Compound & Symmetry & Case & Functional & Remark & Result \\
\hline
rhombohedral perovskite LaAlO$_3$ & - & Rh$_{\mathrm{Al}}$ center & HSE06 & - & r$_{min}$(Rh–O), charge state q = +2 1.88 Å; displacement of Rh from the lattice site in charge state +2 0.00 Å; r$_{min}$(Rh–O), charge state q = +1 1.94 Å; displacement of Rh from the lattice site in charge state +1 0.00 Å; r$_{min}$(Rh–O), charge state q = 0 2.00 Å; displacement of Rh from the lattice site in charge state 0 0.00 Å \\
monoclinic ZrO$_2$ & - & Rh$_{\mathrm{Zr}}$ center & r2SCAN & - & r$_{min}$(Rh–O), charge state q = -5 1.96 Å; displacement of Rh from the lattice site in charge state -5 1.35 Å \\
MgAl$_2$O$_4$ spinel & - & Rh$_{\mathrm{Al}}$ center & DD-RSH-CAM & this charge state isn't settled & r$_{min}$(Rh–O), charge state q = +4 1.84 Å; displacement of Rh from the lattice site in charge state +4 0.03 Å; r$_{min}$(Rh–O), charge state q = +2 1.90 Å; displacement of Rh from the lattice site in charge state +2 0.00 Å; r$_{min}$(Rh–O), charge state q = +1 1.94 Å; displacement of Rh from the lattice site in charge state +1 0.00 Å \\
orthorhombic MgZnO$_2$ & Pmc2$_1$, #26 & Rh$_{\mathrm{Zn}}$ center, ordered alloy & HSE06 & - & r$_{min}$(Rh–O), charge state q = +2 1.90 Å; displacement of Rh from the lattice site in charge state +2 0.33 Å; r$_{min}$(Rh–O), charge state q = +1 2.03 Å; displacement of Rh from the lattice site in charge state +1 0.30 Å; r$_{min}$(Rh–O), charge state q = 0 2.12 Å; displacement of Rh from the lattice site in charge state 0 0.04 Å \\